Compound, Case, Theory, Remark, Result
bare TiN(100), "O atom (bonded to C and Si, and to Ti of the surface) of intact adsorbed SiMe3(OEt), coverage 0.86 per nm²", r2SCAN ΔSCF on r2SCAN+rVV10 geometries, not checked against measurements; the hole is probably overscreened in this small cell, "core-level O 1s binding-energy shift (relative to O bonded to C and Si in gaseous SiMe3(OEt), after adding the adsorbate-free surface's work function) -0.56 eV; final-state (screening) part of the O 1s shift (relative to O bonded to C and Si in gaseous SiMe3(OEt), after adding the adsorbate-free surface's work function) -1.95 eV"
amorphous InGaZnO4 of low density (4.75 g/cm³), "O atom (neighbours Ga at 1.85 Å (which has 4 O), Zn at 1.94 Å (4 O), In at 2.17 Å (5 O), In at 2.31 Å (5 O)), defect-free, quenched sample 4", HSE06 ΔSCF on r2SCAN geometries, not checked against measurements; a learned potential made the glass, O 1s core-level binding energy shift relative to the O average in the defect-free film 0.40 eV
(001)Ge/GeO2 structure (model no. 2), O atom (bonded to 2 Ge at 1.75 Å with an angle of 132°; 3.6 Å from the defect's centre; 1.0 Å into the Ge from the interface) at a Ge dangling bond (backed by two O and one Ge) (charge -1; 1.5 Å into the amorphous GeO2 from the interface) in a stack, r2SCAN ΔSCF on HSE06 geometries, atoms' shifts narrowly missed their lab check; one small model of the interface; includes this model's interface dipole, core-level shift (CLS) of O 1s from its mean binding energy inside the pristine (defect-free) amorphous GeO2 -1.51 eV
amorphous In-Ga oxide (In:Ga = 1:2), "O atom (neighbours Ga at 1.85 Å (which has 5 O), Ga at 1.85 Å (4 O), Ga at 1.98 Å (5 O)), defect-free, quenched sample 2", HSE06 ΔSCF on r2SCAN geometries, not checked against measurements; a learned potential made the glass, O 1s core-level binding energy shift relative to the O average in the defect-free film 0.24 eV
amorphous indium gallium zinc oxide with an atomic ratio of In:Ga:Zn = 2:2:1, "O atom (of a hydroxyl; neighbours Zn at 2.02 Å (which has 4 O), In at 2.12 Å (5 O); H at 0.978 Å; 0.98 Å from the defect) at interstitial H (charge +1; as a hydroxyl; nearest metals Zn at 2.4 Å, In at 2.4 Å, Zn at 2.6 Å, Ga at 2.7 Å and Zn at 2.9 Å)", LAK ΔSCF on r2SCAN geometries, "a learned potential made the glass; without the cell's charged background, about 0.2 eV higher per unit of positive charge", O 1s core-level binding energy shift relative to the O average in the defect-free film 1.49 eV
amorphous In-Ga-Zn oxide (In:Ga:Zn = 3:1:1), hydroxyl's O at an O vacancy holding two H (charge +2), HSE06 ΔSCF on r2SCAN geometries, "a learned potential made the glass; without the cell's charged background, about 0.2 eV higher per unit of positive charge", "site-averaged O 1s CLS (4 sites, site BE minus mean O BE in the defect-free film) 1.45 eV; XPS binding-energy shift of O 1s from the oxygen average in the defect-free film (lowest value among 4 sites) 0.52 eV; highest O 1s core-level shift among 4 sites, relative to the mean O 1s binding energy of the defect-free film 2.02 eV"
amorphous oxide of Ga and Zn in the atomic ratio 2:1, "O atom (of a hydroxyl; neighbours Ga at 1.89 Å (which has 4 O), Ga at 1.89 Å (4 O); H at 1.048 Å; 1.05 Å from the defect) at interstitial H (charge +1; as a hydroxyl; nearest metals Ga at 2.2 Å, Ga at 2.3 Å, Ga at 2.6 Å, Ga at 2.8 Å and Ga at 3.4 Å)", r2SCAN ΔSCF, "a learned potential made the glass; without the cell's charged background, about 0.2 eV higher per unit of positive charge", O 1s core-level binding energy shift relative to the O average in the defect-free film 0.92 eV
Al2O3 on GaN(0001), O atom (bonded to 3 Al at 1.77 to 1.91 Å; 2.4 Å from the defect's centre; 2.8 Å into the amorphous Al2O3 from the interface at the Ga face (0001) of GaN) at an O vacancy (charge 0; 0.8 Å into the amorphous Al2O3 from the interface at the Ga face (0001) of GaN) in a stack, r2SCAN ΔSCF on HSE06 geometries, atoms' shifts narrowly missed their lab check; one small model of the interface; the glass has partly ordered, core-level shift (CLS) of O 1s from its mean binding energy inside the pristine (defect-free) amorphous Al2O3 -0.72 eV
SiO2 layer on the (001) surface of silicon, O atom (bonded to 1 B at 1.37 Å and 1 Si at 1.65 Å with an angle of 131°; bonded to the added B; 2.0 Å into the amorphous SiO2 from the interface) at a Si dangling bond (backed by three O) with B in place of the Si (charge 0; 3.3 Å into the amorphous SiO2 from the interface) in a stack, HSE06 ΔSCF, atoms' shifts narrowly missed their lab check; one small model of the interface, defect-induced shift in the O 1s binding energy of the same atom 0.34 eV
α-cristobalite SiO2(101) with OSiMe3 and OH coverages of 2.4 and 2.4 nm⁻², "O atom (in OH; bonded to H, and to Si of the surface; donating an H bond to O) of reacted H2O2 (split into CH4O (with CH3 from the slab, with no bond to the surface) and OH (on Si)), coverage 0.61 per nm²", r2SCAN ΔSCF on r2SCAN+rVV10 geometries, not checked against measurements; one of several forms of this termination; other products may be lower, shift in oxygen 1s binding energy from that of oxygen bonded to hydrogen and oxygen in H2O2 vapor -4.63 eV; initial-state part of the O 1s shift (relative to O bonded to H and O in gaseous H2O2) -2.97 eV; final-state (screening) part of the O 1s shift (relative to O bonded to H and O in gaseous H2O2) -1.66 eV
amorphous oxide of In and Zn in the atomic ratio 1:1, "O atom (of a hydroxyl; neighbours Zn at 1.97 Å (which has 4 O), Zn at 2.06 Å (4 O), Zn at 2.46 Å (5 O); H at 1.024 Å; 1.02 Å from the defect) at interstitial H (charge +1; as a hydroxyl; nearest metals Zn at 2.2 Å, Zn at 2.3 Å, In at 2.4 Å, Zn at 2.8 Å and In at 2.9 Å)", r2SCAN ΔSCF, "a learned potential made the glass; without the cell's charged background, about 0.2 eV higher per unit of positive charge", O 1s core-level binding energy shift relative to the O average in the defect-free film 0.65 eV
SiO2 layer on the 4H-SiC(1-100) surface, O atom (bonded to 2 Si at 1.63 to 1.64 Å with an angle of 125°; 3.0 Å from the defect's centre; 2.8 Å into the amorphous SiO2 from the interface) at a Si dangling bond (backed by three C) with added F (charge 0; 0.3 Å into the amorphous SiO2 from the interface) in a stack, PBEsol ΔSCF on HSE06 geometries, atoms' shifts narrowly missed their lab check; one small model of the interface, "core-level shift (CLS) of O 1s from its mean binding energy inside the pristine (defect-free) amorphous SiO2 -0.37 eV; initial-state component of the O 1s binding-energy shift, referenced to the average peak position inside the pristine a-SiO2 -0.15 eV; ΔBE(O 1s), final-state component, w.r.t. avg. BE inside defect-free a-SiO2 -0.22 eV"
bare Ru(0001), "O atom (in C8H10O2Ru; bonded to C, and to Ru of the surface; one of 2 alike) of the adsorbed product of the step Ru(dmbd)(CO)3 → Ru(dmbd)(CO)2* + CO* (dmbd = 2,3-dimethylbutadiene), coverage 0.99 per nm²", PBEsol ΔSCF on r2SCAN+rVV10 geometries, not checked against measurements; the product may have lower forms, "shift in oxygen 1s binding energy, after addition of the substrate's work function before adsorption, from that of oxygen bonded to carbon in Ru(dmbd)(CO)3 vapour -3.16 eV"
"MIM structure with a monoclinic ZrO2(010) dielectric, TiN(001) electrodes and 5.5 × 10¹⁴ cm⁻² of excess O", O atom (bonded to 3 Ti at 1.88 to 2.05 Å; bonded to the added Ti; 1.8 Å into the monoclinic ZrO2(010) from the electrode's outer plane) at Ti on Zr's site (3.0 Å into the monoclinic ZrO2(010) from the electrode's outer plane) in a stack, LAK ΔSCF on r2SCAN geometries, atoms' shifts narrowly missed their lab check; one small model of the interface; the shift's zero is unsure by a few tenths of an eV, "O 1s BE shift (zero at the mean line of defect-free monoclinic ZrO2(010), 3–5.5 Å from the metal) -0.59 eV"
TiN(001)/a-Al2O3/TiN(001) stack with 5.2 extra O atoms per nm², O atom (bonded to 3 Al at 1.77 to 1.92 Å; 2.7 Å from the defect's centre; 3.8 Å into the amorphous Al2O3 from the electrode's outer plane) at H on O's site (1.8 Å into the amorphous Al2O3 from the electrode's outer plane) in a stack, r2SCAN ΔSCF, "atoms' shifts narrowly missed their lab check; one small model of the interface; the stack has a lower, rebuilt form; the shift's zero is unsure by a few tenths of an eV", O 1s core-level shift (CLS) referenced to the average binding energy 3 to 5.5 Å from the metal in amorphous Al2O3 with the defect absent 0.39 eV
HfO2/SiO2 doped with La on (001)-oriented Si, O atom (bonded to 2 Si at 1.64 to 1.70 Å with an angle of 128°; 3.2 Å from the defect's centre; 1.4 Å into the amorphous SiO2 from the Si/SiO2 interface at the channel's upper face) at a Si dangling bond (backed by three Si) (charge -1; 0.4 Å into the Si from the Si/SiO2 interface at the channel's upper face) in a stack, HSE06 ΔSCF, atoms' shifts narrowly missed their lab check; one small model of the interface, "E_B(O 1s) − mean E_B(O 1s, interior of defect-free a-SiO2 on the upper channel face) -1.35 eV"